First-principles data

A (001) film of LaSi (about 12 Å thick, with Y for the outermost La) was studied in PBEsol, where its average distance from each atom to its closest neighbor equals 2.754 Å, its thickness t measured between outermost atomic centres equals 9.887 Å and its dNN between a substituted site and the rest of the film equals 2.880 Å. Within r²SCAN, a (11-20) slab of K4HgP2 (R-3m) (8.4 Å film) is found to have an average distance from each atom to its closest neighbor of 2.844 Å, a film thickness measured between the outermost atomic centers of 5.638 Å and a minimum atomic pair distance r_min of 2.388 Å. A (010) slab of Ga2SSeTe (Cm) (5.8 Å film) was studied in HSE06, where its average distance from each atom to its closest neighbor equals 2.308 Å, its film thickness measured between the outermost atomic centers equals 6.427 Å and its minimum atomic pair distance r_min equals 2.180 Å. A sheet of HfTaSe (P4/nmm) (1 layer) was studied in r²SCAN+D3(BJ), where its average distance from each atom to its closest neighbor equals 2.753 Å, its thickness t measured between outermost atomic centres equals 7.185 Å and its a-axis lattice constant equals 3.474 Å. A (100) slab of TiMnO4 (I-4m2) (7.4 Å film) was studied in r²SCAN, where its average distance from each atom to its closest neighbor equals 1.835 Å, its film thickness measured between the outermost atomic centers equals 5.971 Å and its minimum atomic pair distance r_min equals 1.780 Å. Within r²SCAN, the (100) surface of PdZn3 (I4/mmm) (7.4 Å film) is found to have an average distance from each atom to its closest neighbor of 2.604 Å, a film thickness measured between the outermost atomic centers of 5.609 Å and a minimum atomic pair distance r_min of 2.547 Å. A (100) slab of LiSrBi (P4/nmm) (12.0 Å film) was studied in PBEsol, where its average distance from each atom to its closest neighbor equals 2.975 Å, its film thickness measured between the outermost atomic centers equals 9.870 Å and its minimum atomic pair distance r_min equals 2.709 Å. A (001) slab of SrZn (Pnma) (12.4 Å film) was studied in r²SCAN, where its average distance from each atom to its closest neighbor equals 2.887 Å, its film thickness measured between the outermost atomic centers equals 11.02 Å and its minimum atomic pair distance r_min equals 2.525 Å. A (001) slab of Nb5Se4 (I4/m) (5.1 Å film) was studied in r²SCAN, where its average distance from each atom to its closest neighbor equals 2.608 Å, its film thickness measured between the outermost atomic centers equals 3.781 Å and its minimum atomic pair distance r_min equals 2.542 Å. A (110)-cut slab of CaPtZn3 (about 10 Å thick ({112} on the underlying tetragonal axes), with Li for the outermost Ca) was studied in PBEsol, where its average distance from each atom to its closest neighbor equals 2.527 Å, its thickness t measured between outermost atomic centres equals 7.907 Å and its dNN between a substituted site and the rest of the film equals 2.574 Å. The (110) surface of Y2AuAg3 (P4mm) (10.4 Å film) was studied in r²SCAN, where its average distance from each atom to its closest neighbor equals 2.938 Å, its film thickness measured between the outermost atomic centers equals 8.109 Å and its minimum atomic pair distance r_min equals 2.889 Å. Within r²SCAN, the (100) surface of NbRuAu (Cmcm) (9.2 Å film) is found to have an average distance from each atom to its closest neighbor of 2.616 Å, a film thickness measured between the outermost atomic centers of 7.889 Å and a minimum atomic pair distance r_min of 2.488 Å. A (11-20) slab of MgTiN2 (R-3m) (10.5 Å film) was studied in HSE06, where its average distance from each atom to its closest neighbor equals 2.018 Å, its film thickness measured between the outermost atomic centers equals 8.982 Å and its minimum atomic pair distance r_min equals 1.903 Å. Within HSE06, a (100) slab of Cs2AgAuCl2Br4 (I4/mmm) (15.1 Å film) is found to have an average distance from each atom to its closest neighbor of 2.674 Å, a film thickness measured between the outermost atomic centers of 15.25 Å and a minimum atomic pair distance r_min of 2.347 Å. Within r²SCAN, a (110) slab of Fe4ZnGa (C2/m) (3.5 Å film) is found to have an average distance from each atom to its closest neighbor of 2.331 Å, a film thickness measured between the outermost atomic centers of 2.175 Å and a minimum atomic pair distance r_min of 2.235 Å. A (001) slab of trirutile-type NiTa2O6 (9.0 Å film) was studied in HSE06, where its average distance from each atom to its closest neighbor equals 1.875 Å, its film thickness measured between the outermost atomic centers equals 8.393 Å and its minimum atomic pair distance r_min equals 1.853 Å. A (100)-cut slab of TiAu (about 14 Å thick, with Cu for the outermost Au) was studied in PBEsol, where its average distance from each atom to its closest neighbor equals 2.693 Å, its thickness t measured between outermost atomic centres equals 11.20 Å and its dNN between a substituted site and the rest of the film equals 2.585 Å. Within r²SCAN+D3(BJ), a two-dimensional structure of Ge3As2P (C2/m) (1 layer) is found to have an average distance from each atom to its closest neighbor of 2.388 Å, a thickness t measured between outermost atomic centres of 4.815 Å, an a-axis lattice constant of 3.707 Å and a b-axis lattice constant of 21.59 Å. A two-dimensional structure of Zr2TaS6 (C2/m) (2 layers) was studied in r²SCAN+D3(BJ), where its average distance from each atom to its closest neighbor equals 2.503 Å, its thickness t measured between outermost atomic centres equals 8.893 Å and its average interlayer spacing equals 5.891 Å. A (100) slab of Y3ZnN (Cmcm) (7.0 Å film) was studied in r²SCAN, where its average distance from each atom to its closest neighbor equals 2.374 Å, its film thickness measured between the outermost atomic centers equals 5.482 Å and its minimum atomic pair distance r_min equals 2.236 Å. A two-dimensional structure of HfZrTaSe6 (R3) (2 layers) was studied in r²SCAN+D3(BJ), where its average distance from each atom to its closest neighbor equals 2.620 Å, its thickness t measured between outermost atomic centres equals 9.416 Å and its average interlayer spacing equals 6.226 Å. A (110) slab of Ti2Pd2InBi (I-42d) (8.8 Å film) was studied in r²SCAN, where its average distance from each atom to its closest neighbor equals 2.611 Å, its film thickness measured between the outermost atomic centers equals 7.274 Å and its minimum atomic pair distance r_min equals 2.532 Å. Within r²SCAN, a (10-11) slab of Pt3Al2 (P63/mmc) (8.8 Å film) is found to have an average distance from each atom to its closest neighbor of 2.515 Å, a film thickness measured between the outermost atomic centers of 7.817 Å and a minimum atomic pair distance r_min of 2.472 Å. Within r²SCAN, a (010) slab of MgTi4N5 (Immm) (8.4 Å film) is found to have an average distance from each atom to its closest neighbor of 2.038 Å, a film thickness measured between the outermost atomic centers of 6.548 Å and a minimum atomic pair distance r_min of 1.942 Å. A (100) slab of ScZr7 (Immm) (7.8 Å film) was studied in r²SCAN, where its average distance from each atom to its closest neighbor equals 3.003 Å, its film thickness measured between the outermost atomic centers equals 6.195 Å and its minimum atomic pair distance r_min equals 2.930 Å. Within HSE06, a (110) slab of Mg2ZnS2Se (Cmc21) (18.0 Å film) is found to have an average distance from each atom to its closest neighbor of 2.384 Å, a film thickness measured between the outermost atomic centers of 16.51 Å and a minimum atomic pair distance r_min of 2.255 Å. A (100) slab of Ba2SrAg (Pnma) (8.5 Å film) was studied in r²SCAN, where its average distance from each atom to its closest neighbor equals 3.373 Å, its film thickness measured between the outermost atomic centers equals 7.068 Å and its minimum atomic pair distance r_min equals 3.182 Å. The (11-20) surface of Zr4SnPN2 (P-6m2) (5.0 Å film) was studied in r²SCAN, where its average distance from each atom to its closest neighbor equals 2.327 Å, its film thickness measured between the outermost atomic centers equals 4.003 Å and its minimum atomic pair distance r_min equals 2.094 Å. Within r²SCAN, a (100) slab of Au4In (I4/m) (6.6 Å film) is found to have an average distance from each atom to its closest neighbor of 2.775 Å, a film thickness measured between the outermost atomic centers of 5.164 Å and a minimum atomic pair distance r_min of 2.746 Å. Within PBEsol, a (11-20) film of ScTlGeCl6 (about 10 Å thick (on the ordered crystal's own axes), with Br for the outermost Cl) is found to have an average distance from each atom to its closest neighbor of 2.499 Å, a thickness t measured between outermost atomic centres of 9.845 Å and a dNN between a substituted site and the rest of the film of 2.524 Å. A (010) slab of Ba2Cu2BiS5 (C2/m) (4.0 Å film) was studied in r²SCAN, where its average distance from each atom to its closest neighbor equals 2.392 Å, its film thickness measured between the outermost atomic centers equals 3.781 Å and its minimum atomic pair distance r_min equals 2.150 Å. The (100) surface of InGa3 (I4/mmm) (6.1 Å film) was studied in r²SCAN, where its average distance from each atom to its closest neighbor equals 2.865 Å, its film thickness measured between the outermost atomic centers equals 5.191 Å and its minimum atomic pair distance r_min equals 2.732 Å.